DFT results

| Compound | Symmetry | Case | Theory | Theoretical minimum direct band gap [eV] |
|---|---|---|---|---|
| HfV3O6 | R-3 | -2.4% biaxial strain in the (0001) plane, other dimensions held | r²SCAN | 1.431 |